According to r2SCAN+rVV10, a surface W atom (bonded to 10 W, and to O of the adsorbate; level with the adsorbate-free surface's top heavy atom; one of 2 alike) beside reacted N2O (split into N2 (on W) and O (on W)) on uncovered (110) face of tungsten (θ = 0.88 nm⁻²) (remark: other products may be lower) has a minimum W–W bond length of 2.65 Å, a d_max(W–W) of 3.17 Å and a W–O bond length to the adsorbate of 2.01 Å.